{"compound": "product complex of the gas-phase ligand exchange Ta((CH3)3CN)(N(CH3)2)3 + AlH(CH3)2 → TaH((CH3)3CN)(N(CH3)2)2 + Al(N(CH3)2)(CH3)2", "system": "singlet state", "method": "ωB97X-D3(BJ)", "r_Ta–N (bond cleaved in the reaction) [Å]": 2.25, "Mayer bond order for the tantalum–nitrogen bond that undergoes cleavage in the reaction": 0.55, "r_Al–H (bond cleaved in the reaction) [Å]": 4.21, "Mayer bond order for the aluminum–hydrogen bond that undergoes cleavage in the reaction": 0.00, "distance between the Ta and H atoms that become bonded in the reaction [Å]": 1.82, "Mayer bond order (MBO) of the Ta–H bond created during the reaction": 0.98}
{"compound": "transition state of the gas-phase ligand exchange Ta((CH3)3CN)(N(CH3)2)3 + SiH2Cl2 → Ta((CH3)3CN)(N(CH3)2)2Cl + SiH2ClN(CH3)2", "system": "singlet channel, step 1 out of 2", "method": "ωB97X-D3(BJ)", "r_Ta–N (bond cleaved in the reaction) [Å]": 2.06, "Mayer bond order for the tantalum–nitrogen bond that undergoes cleavage in the reaction": 0.79, "r_Si–Cl (bond cleaved in the reaction) [Å]": 2.05, "Mayer bond order for the silicon–chlorine bond that undergoes cleavage in the reaction": 1.10, "distance between the Ta and Cl atoms that become bonded in the reaction [Å]": 4.01, "Mayer bond order (MBO) of the Ta–Cl bond created during the reaction": 0.00}